Formula  Symmetry  Case  Theory  Result
Cs2P2SO5  Imm2  -2% biaxial strain in the (001) plane  HSE06+BSE  binding energy E_bind of the lowest momentum-direct exciton 2.419 eV; n at 589 nm including e–h interaction 1.700
Mo2CuGa  Pmmm, no. 47  -  optPBE-vdW  electronic density of states near the Fermi level (within about 0.2 eV) 0.548 states/eV per atom; Fermi velocity averaged over the Fermi surface 5.303 10⁵ m/s
MgZnSSe  R3m, no. 160  pressurized to 1 GPa  LDA  volume 22.0 Å³/atom
Mn2AlGe  I4mm, no. 107  +1% [110] uniaxial strain  r2SCAN+rVV10  Fermi velocity averaged over the Fermi surface 2.090 10⁵ m/s; energy difference ΔE with respect to the unstrained lattice 1.077 meV atom⁻¹; σ_uniaxial (tensile > 0) 2.624 GPa